Computed values

According to LDA, FeGa6Ge2 (P-62m) (remark: doubtful: it includes the strain energy of another functional's geometry) has an E_form of -0.03 eV atom⁻¹. According to LDA, Ni₃Cd (Pmm2, orthorhombic) has an E_form of 0.14 eV atom⁻¹. At the SevenNet-l3i5 (machine-learned potential) level, scheelite hafnium germanate shows an E_form of -2.60 eV atom⁻¹. According to SevenNet-0 (machine-learned potential), RuFeNi₄ (Pmmm, orthorhombic) has an E_form of 0.08 eV atom⁻¹. According to SCAN, NbAg₃ (Fm-3m, cubic) has an E_form of 0.37 eV atom⁻¹. According to PET-OMat-S (machine-learned potential), Cs2Ag2HfSe4 (C222) has an E_form of -1.02 eV atom⁻¹. According to r2SCAN, Pb₃HgSe₂Te₂ (Amm2, orthorhombic) has an E_form of -0.45 eV atom⁻¹. At the HSE06 level, SrNiPdSn (P-6m2, hexagonal) (remark: doubtful: it includes the strain energy of another functional's geometry) shows an E_form of -0.59 eV atom⁻¹. At the PET-MAD-S 1.6 (machine-learned potential) level, In7GaAs5Sb3 (R3m) shows an E_form of -0.31 eV atom⁻¹. At the PBEsol+D3(BJ) level, AgBGe₄N₄ (P-43m, cubic) shows an E_form of 1.57 eV atom⁻¹. At the PBEsol level, TiCuSiP (P4/nmm) shows an E_form of -0.67 eV atom⁻¹. At the AM05 level, CoAg₂Cu₃Sn₆ (P3m1, trigonal) (remark: doubtful: it includes the strain energy of another functional's geometry) shows an E_form of 0.06 eV atom⁻¹. At the r2SCAN+D3(BJ) level, C₂N₂O₆Se₂ (C2/c, monoclinic) shows an E_form of -0.18 eV atom⁻¹. According to WC, NbW₂Mo₄ (I4mm, tetragonal) (remark: doubtful: it includes the strain energy of another functional's geometry) has an E_form of -0.04 eV atom⁻¹. At the PBEsol level, ordered Tl₂Cd₀.₅Hg₀.₅SiTe₄ (P-42m, tetragonal) shows an E_form of -0.21 eV atom⁻¹. According to LDA, ordered PSe₁.₅S₀.₅ (Cm, monoclinic) (remark: doubtful: it includes the strain energy of another functional's geometry) has an E_form of -0.01 eV atom⁻¹. According to PBEsol, Mg₄Pt₂GaGe (P-6m2, hexagonal) has an E_form of -0.63 eV atom⁻¹. At the SCAN level, FeAlPb (I4mm, tetragonal) shows an E_form of 0.29 eV atom⁻¹. According to HSE06, GaB₂As₂Sb (Imm2, orthorhombic) (remark: doubtful: it includes the strain energy of another functional's geometry) has an E_form of 0.08 eV atom⁻¹. At the r2SCAN+rVV10 level, Sr2ZrRuO6 (Fm-3m) shows an E_form of -2.92 eV atom⁻¹. According to BEEF-vdW, Ba2AuS2Br (R-3m) has an E_form of -1.74 eV atom⁻¹. At the r2SCAN level, Rh4Ru5 (I4/mmm) shows an E_form of 0.04 eV atom⁻¹. At the WC level, Sr₂BiTaO₆ (Fm-3m, cubic) (remark: doubtful: it includes the strain energy of another functional's geometry) shows an E_form of -2.49 eV atom⁻¹. At the PBEsol level, YbRuIn₂ (Cmcm, orthorhombic) shows an E_form of -0.26 eV atom⁻¹. At the PBEsol level, BaAgCuPb₂ (P4/nmm, tetragonal) shows an E_form of -0.24 eV atom⁻¹. According to optPBE-vdW, yttrium disilicate (Fd-3m, cubic) (remark: doubtful: it includes the strain energy of another functional's geometry) has an E_form of -3.30 eV atom⁻¹. According to HSE06, BaMg₄GeSi₂ (P4/mmm, tetragonal) (remark: doubtful: it includes the strain energy of another functional's geometry) has an E_form of -0.37 eV atom⁻¹. At the HSE06 level, Pt₃RuNi₄ (Pmm2, orthorhombic) (remark: doubtful) shows an E_form of -0.11 eV atom⁻¹. According to PBEsol, TiIrCuIn (F-43m, cubic) has an E_form of -0.34 eV atom⁻¹. According to rev-vdW-DF2, ordered W₀.₂₅Mo₀.₇₅S₀.₅Te₁.₅ (Imm2, orthorhombic) has an E_form of -0.37 eV atom⁻¹. According to r2SCAN, HgZn₅STe₃Se₂ (Pm, monoclinic) has an E_form of -0.60 eV atom⁻¹. According to LDA, CuCd₂Sn₃O₆ (P4mm, tetragonal) (remark: doubtful: it includes the strain energy of another functional's geometry) has an E_form of -0.98 eV atom⁻¹.